When the Si monovacancy on the mixed Si–W termination of C11b WSi2(103) (ideal cut) is calculated with DFT (PBEsol) (remark: the same calculation in r2SCAN missed its lab check on pure metals' adatoms; this ideal face wouldn't be stable in equilibrium; may not be converged with the cell's size), the diffusion activation energy parallel to [010], including the defect formation energy, for the stoichiometric crystal at 300 °C is 2.36 eV and the total activation energy of diffusion (E_form + E_mig), direction perpendicular to [010], stoichiometric crystal at 300 °C is 3.02 eV.